{"formula": "BaCaMg", "sg": "I4mm", "case": "Zn substituting for Mg, 1 in 9", "xc": "r2SCAN meta-GGA", "D(E) averaged from about 0.4 eV below to about 0.4 eV above E_F [states/eV per atom]": 1.015}
{"formula": "La₃Rh₂Ga₃", "sg": "P6̄2m", "xc": "GGA-PBEsol", "mean atomic volume [Å³ per atom]": 22.4}
{"formula": "γ-CuTi-type TiAg", "case": "K-for-Ti substitution, 1/16 substitution", "xc": "MS1", "D(E) averaged from about 0.4 eV below to about 0.4 eV above E_F [states/eV per atom]": 0.611}
{"formula": "CrSeBr", "sg": "P3m1", "xc": "DFT-LDA", "VRH Poisson's ratio": 0.260}
{"formula": "Cd₂Hg₂ZnS₅", "sg": "F222", "case": "Li-for-Hg substitution, 1/6 substitution", "xc": "r2SCAN meta-GGA", "substitution energy [eV]": -0.99}
{"formula": "ordered Mn₅Ge₁.₅Si₁.₅", "sg": "P6̄2m", "case": "neutral interstitial N, 32-site supercell, all Δμ = 0 relative to the elemental phases", "xc": "GGA-PBEsol", "formation energy E_f [eV]": -1.80}
{"formula": "CdZn₃Se₂Te₂", "sg": "Amm2", "case": "Sb-for-Te substitution (next to 2 Cd and 2 Zn), 1/8 substitution", "xc": "r2SCAN+D3(BJ)", "calculated electronic gap between occupied and empty levels [eV]": 0.131}
{"formula": "Rb2MoCl4Br2", "sg": "I4/mmm", "xc": "PBEsol+DMFT", "largest long-lived d-shell local moment in the paramagnetic state [μB]": 1.858, "maximum instantaneous local moment of a d shell [μB]": 2.270}
{"formula": "MgHfRhGa", "sg": "F4̄3m", "case": "neutral interstitial H, 32-atom simulation cell", "xc": "HSE06 hybrid DFT", "D(E) averaged from about 0.4 eV below to about 0.4 eV above E_F [states/eV per atom]": 0.342}
{"formula": "Pb₂ZrTiO₆", "sg": "Cm", "case": "neutral Pb vacancy (5-fold site), 40-atom simulation cell", "xc": "HSE06 hybrid DFT", "calculated largest energy gap near the Fermi level [eV]": 2.235, "calculated electronic gap between occupied and empty levels [eV]": 1.795}
{"formula": "TiRuRhZn", "sg": "F4̄3m", "xc": "GGA-PBEsol", "mean atomic volume [Å³ per atom]": 13.6}
{"formula": "Hf₂TaMoSi₂", "sg": "Pmn2₁", "case": "(1 0 0) slab, 3.5 Å thick layer", "xc": "r2SCAN+SOC", "D(E) averaged from about 0.2 eV below to about 0.2 eV above E_F [states/eV per atom]": 0.873}